First-principles data

AlB2As3 [P-6m2] by optB88-vdW → volume 19 Å³/atom